1. a-SiO₂ (4.1 OH/nm²), reaction O-H* + Mo(NtBu)2(NMe2)2 → O-Mo(NtBu)2(NMe2)* + HNMe2 (Mo(NtBu)2(NMe2)2 = bis(tert-butylimido)bis(dimethylamido)molybdenum) at a full inhibitor layer of butylphosphonic acid (bound by BuPO3H2 + OH* → PC4H10O3* + H2O; 3.4 per nm²), A = 1.45 nm² per cell: HSE06-D3(BJ)//r2SCAN+rVV10 (remark: not checked against measurements; from a constrained structure, not a true saddle; one patch of a glass that a learned potential made; the slab has a lower form) transition-state level, with the zero of energy at the separated reactants 4.31 eV, activation barrier from the adsorbed state 5.30 eV
2. pristine Ru(0001), reaction HfCl4 → HfCl3* + Cl* at a full inhibitor layer of thiophene (bound by thiophene → C4H4S*; 2.5 per nm²), A = 1.57 nm² per cell: r2SCAN+rVV10 (remark: not checked against measurements; an unconfirmed saddle) transition-state level, with the zero of energy at the separated reactants -0.99 eV, activation barrier from the adsorbed state 0.12 eV, inhibitor-induced shift in transition-state energy (inhibited minus uninhibited surface, each at its best site) 1.83 eV